orthorhombic RuYSi2 (Cmcm) | DFT (r2SCAN) | net spin moment 0.00 μB/atom
orthorhombic Cr3Si5B (Cmcm) | DFT (r2SCAN) | net spin moment 0.00 μB/atom
tetragonal IrRbGe (P4/nmm) | DFT (r2SCAN) | net spin moment 0.00 μB/atom
tetragonal silicon diselenide (I-42d) | r2SCAN+rVV10 | net spin moment 0.00 μB/atom
monoclinic Ti3La2O9 (Cm) | DFT (r2SCAN) | net spin moment 0.00 μB/atom
hexagonal Zn2Cu2ScSr2K (P-6m2) | r2SCAN+rVV10 | net spin moment 0.00 μB/atom
tetragonal Al2Pt2Ir (I4/mmm) | DFT (r2SCAN) | net spin moment 0.00 μB/atom
trigonal TiNiTeO6 (P312) | hybrid DFT (HSE06) | net spin moment 0.00 μB/atom
tetragonal SrNa2TeI2 (I4/mmm) | r2SCAN+rVV10 | net spin moment 0.00 μB/atom
PbHfO3 (R-3c) | DFT (r2SCAN) | net spin moment 0.00 μB/atom
monoclinic PdMgY2O6 (P2_1/c) | DFT (r2SCAN) | net spin moment 0.00 μB/atom
hexagonal W2Zr5Ge2C6 (P6_3/mmc) | DFT (r2SCAN) | net spin moment 0.00 μB/atom